1. Co2PtNi in Pmmm: EAM (force field) atomic volume 11.8 Å³ per atom
2. 3R-MoSSe in R3m: DFT-LDA atomic volume 18.1 Å³ per atom
3. hexagonal GeSiC<sub>2</sub> in P-6m2, pressure: 4 GPa: MACE-MPA-0+D3(BJ) (machine-learned potential) atomic volume 13.0 Å³ per atom
4. rhombohedral YInN<sub>2</sub> in R3m: BLYP atomic volume 17.9 Å³ per atom